Calculated properties

DFT (r2SCAN) predicts that LaMnRuAs₂ (No. 119) has a La-5d N(EF) per eV per La atom of 0.36, a La-4f N(EF) per eV per La atom of 0.11, a Mn-3d N(EF) per eV per Mn atom of 0.29, a Ru-4d N(EF) per eV per Ru atom of 0.83, an As-4s N(EF) per eV per As atom of 0.022 and an As-4p N(EF) per eV per As atom of 0.24.
DFT (r2SCAN) predicts that MoPt14Cu (P4/mmm) has a Mo-4d N(EF) per eV per Mo atom of 1.28, a Pt-5d N(EF) per eV per Pt atom of 1.11 and a Cu-3d N(EF) per eV per Cu atom of 0.43.
DFT (r2SCAN) predicts that Mo₅Cr₄ (No. 139) has a Mo-4d N(EF) per eV per Mo atom of 0.27 and a Cr-3d N(EF) per eV per Cr atom of 0.25.
DFT (r2SCAN) gives Sc₃Mg₂Pd₂ (No. 12) a Sc-3d N(EF) per eV per Sc atom of 1.07 and a Pd-4d N(EF) per eV per Pd atom of 0.12.